Q: What does r2SCAN give for the Ga_Si substitutional defect near the SiO2/Al0.25Ga0.75N interface, polar-face model (2.3 Å into the amorphous SiO2 from interface 1, the metal face, (0001), of Al0.25Ga0.75N against SiO2, at a site bonded to 4 O, Fermi level at the VBM of Al0.25Ga0.75N, against α-Ga and Si) (remark: one site in one model; not converged with the cell's size; not checked against measurements)?
A: The ΔE_f, charge state +1 is 5.53 eV.

Q: What does harmonic transition-state theory on r2SCAN+rVV10//rev-vdW-DF2 give for the reaction CH4* → CH3* + H* on Si-terminated PtSi(011) (axes b < a < c) precovered with 3.8 CH3 per nm² (1.58 nm² of surface per periodic cell) (remark: the same calculation in rev-vdW-DF2 missed its lab check on clean surfaces' barriers)?
A: The log10 k_f(200 °C) in s⁻¹ is -2.8, the log10 k_f(300 °C) in s⁻¹ is -0.5, the log10 k_f(400 °C) in s⁻¹ is 1.0, the log10(k_rev/s⁻¹) at 300 °C, per site at unit coverages is -9.2 and the log10 γ (reaction probability per gas-phase collision with the surface, no blocking by the layer, 300 °C) is -11.6.